{"compound": "Fe3Pt", "space_group": "#223", "system": "Co_Fe, 1 in 24", "method": "r2SCAN", "lattice constant a [Å]": 4.720, "mean dopant-site bond length (CN = 14) [Å]": 2.733, "change in average atomic volume [%]": -0.227}